## K2LiBP2 (P21/c)
r2SCAN+rVV10 results
total magnetic moment per atom: 0.00 μB per atom

## Al1 F3 H3 K2 Li1 (R-3m)
r2SCAN+rVV10 results
total magnetic moment per atom: 0.00 μB per atom